Calculated properties

With GGA-PBEsol, we obtain for LaScInN3 [Imm2] a V/N of 14 A^3/atom.